- orthorhombic ScCoP (Pnma, orthorhombic), neutral cobalt vacancy (V_Co), 24-atom supercell, referenced to the pure elements: MACE-MPA-0 (machine-learned potential) formation energy 1.40 eV